First-principles data

amorphous In-Ga-Zn oxide (In:Ga:Zn = 2:1:1), Ga atom (with a share of the trapped electrons; neighbours O at 1.84, 1.98 and 2.01 Å; nearest metal Zn at 2.45 Å; 1.68 Å from the defect) at an O vacancy (charge 0; the missing O was bonded to 1 In, 1 Ga and 1 Zn; nearest metals Zn at 1.5 Å, Ga at 1.7 Å, In at 2.1 Å, Ga at 2.9 Å and Zn at 3.5 Å) | r2SCAN meta-GGA (remark: such values missed their lab check; a learned potential made the glass) | quadrupole coupling C_Q of ⁷¹Ga: -26.6 MHz | field-gradient asymmetry η: 0.46
gaseous WCp, name: (cyclopentadienyl)tungsten | ωB97M-V//ωB97X-D3(BJ) (remark: a ground state's spin is unsure; a structure keeps a stray imaginary mode) | change in the anion's energy on relaxing from the neutral's geometry: -0.01 eV
amorphous phase of In-Ga-Zn-O with 1:3:2 cation stoichiometry, In atom (bonded to 6 O; 3.20 Å from the defect) at interstitial H (charge -1; as H on metal; nearest metals Zn at 1.8 Å, In at 1.9 Å, Ga at 2.7 Å, In at 3.2 Å and Ga at 3.2 Å) | r2SCAN meta-GGA (remark: such values missed their lab check, which had only other elements; a learned potential made the glass; usually not the lowest form at this charge) | quadrupole coupling C_Q of ¹¹⁵In: -243 MHz | field-gradient asymmetry η: 0.41
a-SiO2 slab with 4.1 surface OH per nm², (cyclopentadienyl)tris(dimethylamido)hafnium adsorbed on a full inhibitor layer of HCOOH (bound by HCOOH + OH* → CHO2* + H2O; 4.1 per nm²), less one molecule per cell,, 1.45 nm² surface unit cell, gas-phase pressure of 10 Pa | transition-state theory on r²SCAN+rVV10 (remark: not checked against measurements; one patch of a glass that a learned potential made; the slab has a lower form; with estimated vibrations) | log10 of the equilibrium fractional coverage by the intact molecule, ignoring reactions (250 °C): -5.9
m-hafnium dioxide, indium–nitrogen complex (InHf–NO), charge +3, at a 3-fold site of O, C1 symmetry, local vibrational mode: the highest of 2 | r2SCAN meta-GGA | share of the mode's kinetic energy (on the defect's N): 0.61 | share of the mode's kinetic energy (on an O 1.35 Å from the defect's N): 0.28 | share of the mode's kinetic energy (on an O 1.38 Å from the defect's N): 0.11
O₂Si≡Si• centre near the SiO2/Si(001) interface, model 2, 0.9 Å into the amorphous SiO2 from interface 1, total charge +1, reaction: Si-H + H on an anion → bare Si + H2 | r2SCAN meta-GGA (remark: one path at one site in one model; the bonds that change differ from those named; the reactants have a lower arrangement; the same calculation in HSE06 missed its lab check) | forward barrier: 0.26 eV
sodium zinc antimonide [P4/nmm], r2SCAN-optimized geometry | r²SCAN+SOC + Boltzmann transport with a constant mean free path (remark: the same calculation in r2SCAN missed its lab check; its Fermi surface is small, so slight doping could change this greatly; it has a gap, or nearly one, in some functional, so may be no metal; so anisotropic that a polycrystal's value can lie far from the mean) | apparent carrier density from the size of the mean Hall coefficient at 295 K: 0.0554 ×10²² cm⁻³ | Hall mobility at 295 K per nm of mean free path: 7.14 cm²/(V s)
intermetallic Ni2Al3 [P-3m1], exchange of a host Ni atom with a neighboring Ni vacancy, jump vector (1, 1, 0) in fractional coordinates, jump length 4.01 Å | RPBE (remark: not checked against measurements; the jump passes through an intermediate minimum) | energy barrier: 2.50 eV
single Hf atom on freestanding 1H-TaS2 monolayer with an S divacancy formed by removing the top and bottom S atoms of one column | RPBE on rev-vdW-DF2 geometries (remark: not checked against measurements) | barrier to pass through the sheet from where it lands: 2.41 eV
gaseous Al(O2CH)2, name: bis(formato)aluminium | ωB97M-V without VV10//ωB97X-D3(BJ) (remark: not checked against measurements) | mean static electronic polarizability: 9.61 Å³
the reaction CuO* → Cu* + O* on Cu(111) | RPBE//rev-vdW-DF2 (remark: the saddle has no imaginary mode on a rigid slab) | activation barrier from the adsorbed reactant: 0.07 eV
borophosphosilicate glass with three B and two P to 14 Si (modelled as Si28B6P4O75), one HCl molecule, at one cell's lowest site, centred 2.9 Å from the nearest atom of the undisturbed glass, closest contact H to O 1.61 Å | PBE0-D3(BJ) on r²SCAN+rVV10 geometries (remark: not checked against measurements; the glass is a bond-switching model; for the intact gas, which may also react with the glass) | solution energy (from the free gas, negative if bound): -0.51 eV